Simulation summary

According to DFT-r2SCAN, Mo at the coincidence interface of Rh(111) with bcc Ta(110) (most stable site, one solute atom per 0.75 nm², matched at 6:5 surface cells, rotated by 19.5°, Ta strained by -0.4% and -2.4%) (remark: an idealized interface, with no sites tried inside the Ta) has a nearest Rh neighbour distance from the Mo solute of 2.61 Å, a Bader charge of the Mo solute of 1.07 e and a Voronoi polyhedral volume of the Mo solute atom of 13.6 Å3.